Simulation summary

transition-state theory on PBE0-D3(BJ) on r²SCAN+rVV10 geometries gives one HCl molecule in amorphous SiO2 structure of typical density obtained via bond-switching moves (remark: not checked against measurements; the glass is a bond-switching model; may hold only below about 10^5 Pa; uncertain by an order of magnitude or more; a real film may be far more permeable; in some cells the gas only turns or shifts at the saddle, or the top is approximate, as no saddle converged) a log10 of the permeability in mol/(m s Pa) (dilute gas, 25 °C, median over 5 cells) of -34.4.
r²SCAN+rVV10//rev-vdW-DF2 predicts that CH2 adsorbed on Ru(0001) precovered with 3.1 Me-amd per nm² (1.59 nm² cell, Me-amd: N,N'-dimethylacetamidinate) (remark: the same calculation in rev-vdW-DF2 missed its lab check on clean surfaces; the clean surface's cell may differ in width) has a change in adsorption energy from the clean surface (positive if weaker) of 0.28 eV.
PBEsol on HSE06 geometries gives Fe on Y's site in cubic Y2O3 (Ia-3) (charge -2, spin 3/2, on the Y site with 6 O at a mean 2.28 Å, about C1 symmetry, nucleus: Y with 6 O at 2.25 to 2.36 Å, 3.2 Å from the atom with the most spin, mean of 2 alike) a net spin on the atom (in its Voronoi cell) of -0.044 electrons.
optB88-vdW//rev-vdW-DF2 gives SiH4 adsorbed on Si-terminated PtSi(011) (axes b < a < c) precovered with 3.8 CH3 per nm² (1.58 nm² cell) (remark: the same calculation in rev-vdW-DF2 missed its lab check on clean surfaces) an adsorption energy (negative if bound) of -0.34 eV and a change in adsorption energy from the clean surface (positive if weaker) of -0.06 eV.
ωB97X-D3(BJ) predicts that the gas-phase protolysis NbCl5 + PH3 → Nb(PH2)Cl4 + HCl has a reaction entropy at 298 K and 1 bar of 4.6 J/(mol K) and a zero-point contribution to the reaction enthalpy of -0.7 kJ/mol.
RPBE on r²SCAN geometries predicts that Au solute in NbN (P-6m2, #187) (rich limits set by the pure elements or spontaneous vacancies, ignoring other compounds) (remark: the same calculation in r2SCAN missed its lab check; this route is in doubt) has an equilibrium activation energy of diffusion by N vacancies, from its most stable site (Nb-rich) of 7.05 eV and an equilibrium activation energy of diffusion by N vacancies, from its most stable site (N-rich) of 12.78 eV.
DFT-r2SCAN gives an added fluorine atom in amorphous W36Si14N50 (in one cell, at the highest saddle of the easiest endless path, with nearby atoms Si 1.76, W 2.05, N 2.25 Å away) (remark: a learned potential made the glass) a Bader charge of F of -0.90 e, a rough partial volume of F of 11.9 Å³ and a largest displacement of a host atom (one of W) of 0.74 Å.
RPBE//rev-vdW-DF2 predicts that the elementary step CHCHCHCHCHCO* + * → CHCHCHCHCH* + CO* on Rh(100) has an activation barrier from the adsorbed reactant of 0.42 eV.
RPBE//rev-vdW-DF2 predicts that fluorine-assisted abstraction HCOOH* + F* → HCOO* + HF* on Ir(211) precovered with 12.8 F per nm² (1.09 nm² cell) (remark: the layer rearranges into a higher form than its reference, and a lower one may exist) has an activation barrier from the separately adsorbed reactants of 1.63 eV.
r²SCAN+rVV10 predicts that the reaction Hf* + 4 F* + 4 Hacac(g) → Hf vacancy + Hf(acac)4(g) + 4 HF(g) at a top Hf atom (originally bonded to 6 F) on amorphous HfOF2 (1.39 nm² cell) (remark: this method missed its lab check on which materials etch; one site of one small amorphous model) has an overall reaction energy per atom removed of 2.91 eV.
HSE06-D3(BJ)//r²SCAN+rVV10 predicts that the etch step (*N)2SiF2 + HF(g) + H2O(g) → (*N)SiF3 + *NH + H2O(g) (HF breaking the Si-N back bond, with H2O as the proton's relay; once the site has reacted with 1 HF) on (10-10)-oriented β-Si3N4 covered by NH2 and NH species at respective areal densities of 4.5 and 4.5 per nm² (1.32 nm² cell) has a theoretical gap of the thin slab with its surface states (before the step) of 4.73 eV, a highest occupied level of the slab (before the step, relative to vacuum) of -5.59 eV, a lowest unoccupied level of the slab (before the step, relative to vacuum) of -0.86 eV, a theoretical gap of the thin slab with its surface states (at the transition state) of 5.01 eV, a theoretical gap of the thin slab with its surface states (after the step, with any gaseous product gone) of 4.83 eV and a highest occupied level of the slab (after the step, with any gaseous product gone, relative to vacuum) of -5.78 eV.
r²SCAN+rVV10 with HSE06 band edges gives a Re_Bi center in BiSbTe3 (P2/m, #10) (an ordered alloy, in the growth that favours it most, with chemical potentials relative to the elements of -0.07 eV for Re and -0.34 eV for Bi) (remark: an unsure finite-size correction; the defect may not keep this charge in a larger cell; not checked against measurements) a formation energy with Fermi level at valence band top (charge +3) of 1.95 eV and a formation energy with Fermi level at valence band top (charge +2) of 1.81 eV.
PBE0-D3(BJ)/SMD//B3LYP-D4 predicts that the aqueous cleavage of the Si-Ge bond of SiH2(GeH3)-GeH3 (a cluster model of SiGe) by NH2O⁻ (3 further explicit waters, etchant at 1 mol/L, associative path) (remark: this method missed its lab check; ωB97M-V's barriers for Ge and SiGe are far above those from measured etch rates) has a Gibbs energy barrier at 25 °C (largest rise from the reactants or any minimum reached first) of 45.3 kJ/mol and a log10 of the Eyring rate per bond in s⁻¹ (25 °C, 1 mol/L of etchant) of 4.9.
r²SCAN+rVV10 with HSE06 band edges gives a Bi_As center in monoclinic As2Se3 (P21/c, #14) (on the 4e site with 3 Se neighbours at a mean 2.43 Å, in the growth that favours it most, with chemical potentials relative to the elements of -0.75 eV for Bi and 0 eV for As) (remark: not converged with the cell's size; not checked against measurements) a formation energy with Fermi level at valence band top (charge +2) of 0.56 eV, a formation energy with Fermi level at valence band top (charge 0) of 0.36 eV and a formation energy with Fermi level in mid gap of 0.36 eV.
optB88-vdW//rev-vdW-DF2 gives adsorbed CH3C(N)NC on Al/Ru-terminated RuAl(110) (remark: the same calculation in rev-vdW-DF2 missed its lab check) a formation energy (against CH4(g), NH3(g) and H2(g)) of 3.22 eV.
HSE06 band edges on the r²SCAN+rVV10 line-up predicts that a tetragonal P4mm PbTiO3(001) ferroelectric capacitor with Cu(001) electrodes under short-circuit boundary conditions (16 cation planes thick, ending in TiO2 below and PbO above, fcc Cu strained to fit the film, abrupt single-domain model, polarized toward the top interface) (remark: this method missed its lab check; the electrode is strained by up to 8.7%; a band edge is near the Fermi level in r2SCAN+rVV10, so carriers may spill into the film) has an electron barrier (interface that the polarization points away from) of 1.47 eV, an electron barrier (interface that the polarization points toward) of 0.72 eV, a hole barrier (interface that the polarization points away from) of 1.45 eV and a hole barrier (interface that the polarization points toward) of 2.20 eV.
DD-PBE0 on HSE06 geometries gives the (Pt_Si–Sn_Si) defect complex in Si-I (charge -1, spin 1/2, about C1 symmetry, nucleus: Sn with 3 Si at 2.55 to 2.56 Å and 1 Pt at 2.56 Å, part of the defect, 2.56 Å from the atom with the most spin) (remark: sensitive to the k-mesh) a net spin on the atom (in its Voronoi cell) of 0.010 electrons.
DFT-r2SCAN gives the substitutional W-W pair on Cu sites in Cu (Fm-3m, #225) (108-site supercell, 3.64 Å apart, on lattice sites 3.57 Å apart, sharing 4 host neighbours) a magnetic moment of W of 0.00 μB.
DFT-r2SCAN gives an O atom (bonded to 1 In and 3 Zn; 3.43 Å from the defect) at an O vacancy (charge +2; the missing O was bonded to 4 Zn; nearest metals Zn at 2.0 Å, Zn at 2.1 Å, Zn at 2.1 Å, Zn at 2.3 Å and Ga at 3.3 Å) in a-In–Ga–Zn–O with cation ratio In:Ga:Zn = 5:1:6 (remark: such values missed their lab check; a learned potential made the glass; the sign means little, as η is near 1) a quadrupole coupling C_Q of ¹⁷O of 1.55 MHz and a field-gradient asymmetry η of 0.91.
LAK on r²SCAN geometries gives a Ga atom (bonded to 6 O; 3.66 Å from the defect) at an O vacancy holding two H (charge 0; as two H on metals; the missing O was bonded to 2 In and 2 Ga; nearest metals Ga at 2.0 Å, Ga at 2.0 Å, In at 2.6 Å, In at 2.6 Å and Ga at 3.5 Å) in amorphous In-Ga-O with In:Ga = 2:1 (remark: such values missed their lab check; a learned potential made the glass; the sign means little, as η is near 1) a quadrupole coupling C_Q of ⁷¹Ga of 12.7 MHz.
DFT-r2SCAN gives BP (space group F-43m) doped with 6.7×10²⁰ cm⁻³ C occupying 1.56% of the P sublattice (periodic array of neutral dopants, at the undoped r2SCAN lattice, no spin-orbit coupling) (remark: the same calculation in HSE06 missed its lab check) an optical effective mass of the holes of 0.398 m_e and a unscreened plasma energy of 1.52 eV.
ωB97X-D3(BJ) predicts that gaseous SeH(hmds)⁻ (doublet, anion of: (bis(trimethylsilyl)amido)hydridoselenium) has a zero-point energy of 6.380 eV.
r²SCAN on HSE06 geometries predicts that the (C_N–P_Si) defect complex in sinoite (Si2N2O) (charge +1, spin 1/2, about C1 symmetry) has a net spin on all the C atoms of 0.77 electrons, a net spin on all the N atoms of 0.12 electrons, a net spin on all the O atoms of 0.08 electrons, a net spin on all the P atoms of 0.01 electrons and a net spin on all the Si atoms of 0.02 electrons.
HSE06 ΔSCF gives a Si atom (bonded to 3 O at 1.60 to 1.64 Å and 1 Si at 2.28 Å; 2.6 Å from the defect's centre; 2.5 Å into the amorphous SiO2 from the interface) at an O vacancy (charge 0; 1.3 Å into the amorphous SiO2 from the interface) in a stack of SiO2 (amorphous) on Ga2O3(-201) (β phase) (remark: atoms' shifts narrowly missed their lab check; one small model of the interface; the frozen core made Si's shifts 12% too large in test molecules) a core-level Si 2p binding-energy shift (relative to the same atom without the defect) of -2.30 eV.
DFT-HSE06 gives the (Ca_Hf–Sn_Hf) defect complex in baddeleyite-type HfO2 (charge -1, spin 1/2, about C1 symmetry) (remark: this charge is never the stable one) a net spin on all the Ca atoms of 0.01 electrons, a net spin on all the Hf atoms of -0.02 electrons, a net spin on all the O atoms of 1.02 electrons and a net spin on all the Sn atoms of -0.01 electrons.
DFT-HSE06 predicts that S on O's site in monoclinic ZrO2 (P21/c) (charge +1, spin 1/2, on the O site with 3 Zr at a mean 2.09 Å, about C1 symmetry, nucleus: Zr with 6 O at 2.07 to 2.20 Å and 1 S at 2.47 Å, 2.47 Å from the atom with the most spin) (remark: this charge is never the stable one; the isotropic part is numerically unsure by about 3 MHz; the isotropic part lacks core polarization) has a principal ⁹¹Zr hyperfine value (smallest in size) of 8.75 MHz, a principal ⁹¹Zr hyperfine value (middle in size) of 9.08 MHz and a principal ⁹¹Zr hyperfine value (largest in size) of 10.8 MHz.
DFT-r2SCAN gives an O atom (bonded to 2 In and 2 Zn; 2.90 Å from the defect) at an O vacancy holding one H (charge +1; as H on metal; the missing O was bonded to 4 Zn; nearest metals Zn at 1.9 Å, Zn at 2.0 Å, Zn at 2.0 Å, Zn at 2.6 Å and In at 3.0 Å) in amorphous In-Zn-O with In:Zn = 1:5 (remark: not checked against measurements; a learned potential made the glass; without the cell's charged background, about 0.2 eV higher per unit of positive charge; with the core hole its sign may differ) an initial-state O 1s binding-energy shift (relative to its element's mean in the defect-free film) of 0.18 eV and an initial-state O 1s binding-energy shift (relative to the same atom without the defect) of 0.23 eV.
r²SCAN-D4//ωB97X-D3(BJ) gives the gas-phase abstraction Rh(MeCp)(chd) + Cl → Rh(cyclo[CH2CHCHCHCHCH])(MeCp) + HCl (chd: 1,3-cyclohexadiene) (remark: the same calculation in ωB97M-V missed its lab check on activation energies; the saddle lies below the separated products) an activation enthalpy at 298 K (from separated reactants, doublet path) of -108.4 kJ/mol.
ωB97M-V/SMD//B3LYP-D4 gives the intermediate in the aqueous cleavage of the Sn-O bond of Sn(OH)F2-OSn(OH)3 (a cluster model of SnO2) by HF with H3O⁺ (3 further explicit waters, etchant at 1 mol/L, its parts already together, a path on which the metal first binds the new group; at this point: with the bond whole and a new group other than water on the metal) a Sn-O Wiberg bond order (bond to the leaving group) of 0.40, an intrinsic atomic orbital charge on the central Sn of 2.10 e and an intrinsic atomic orbital charge on the leaving O of -0.84 e.
RPBE//r²SCAN+rVV10 predicts that the etch step (*C)2(*CH)CH + Cl(g) → (*C)2(*CH)C• + HCl(g) (Cl• taking H) on C(100)-(2×1):H diamond, singly H-terminated dimer atoms (1.01 nm² cell) (remark: not checked against measurements; without the halogen atom's spin-orbit coupling) has a reaction energy (from the separated reactants to the separated products) of -0.05 eV.
r²SCAN+rVV10 on rev-vdW-DF2 geometries predicts that an ordered monolayer of the amine C8H19N (R-NH2 → RNH2*, R = octyl) on bare tetragonal SrTiO3(001), SrO-ended (3.3 molecules per nm², 1 per cell) (remark: this kind of calculation missed its lab check; such changes were mostly too negative) has a change in work function on coating (the step in the vacuum level, with no band bending) of 0.29 eV.
DFT-HSE06 predicts that La on Zr's site next to a vacancy of O in ZrSiO4 (I41/amd) (charge -2, spin 1/2, about Cs symmetry, nucleus: O with 1 Si at 1.69 Å and 2 Zr at 2.11 to 2.32 Å, 2.32 Å from the atom with the most spin) has an isotropic ¹⁷O hyperfine coupling a of 10.2 MHz, an axial ¹⁷O hyperfine coupling b (A∥ = a + 2b) of 1.06 MHz, a quadrupole coupling eQVzz/h of ¹⁷O of -2.51 MHz, a field-gradient asymmetry η of 0.52, a net spin on the atom (in its Voronoi cell) of 0.005 electrons and a net s spin on the atom (in its PAW sphere) of -0.001 electrons.